Within transition-state theory on r2SCAN+rVV10, the reaction C8H18O3P* + H2 → OctPO3H2 + H* at a full inhibitor layer of octylphosphonic acid (bound by OctPO3H2 → PC8H18O3* + ½ H2; 5.4 per nm²) on clean (111) surface of copper (10 Pa gas pressure, 1.48 nm² cell) (remark: this method missed its lab check on layers' densities and losses; other bonds change too) is found to have an activation energy from the local Arrhenius slope for gaseous product desorption at 250 °C of 1.26 eV, a log10(ν_des / s⁻¹) of the gaseous product at 250 °C of 23.3 and a log10 k_des (k_des in s⁻¹) for the gaseous product at 250 °C of 11.2.